A Ge atom (in Cl2Ge; bonded to 2 Cl, and to O and Ru of the surface) of reacted GeCl4 (split into Cl2Ge (on O and Ru) and 2 × Cl (on Ru)) on Ru(0001) with a quarter monolayer of atomic oxygen adsorbed at hcp hollows in a (2×2) arrangement (adsorbed at an areal density of 0.99/nm²) was studied in r2SCAN+rVV10 (remark: other products may be lower), where its shortest Ge-Cl bond distance equals 2.14 angstrom, its Ge-Cl bond length (max) equals 2.42 angstrom, its length of the Ge-O bond to the substrate equals 1.84 angstrom, its length of the Ge-Ru bond to the substrate equals 2.39 angstrom and its height above the topmost non-hydrogen atom of the adsorbate-free surface equals 1.0 angstrom.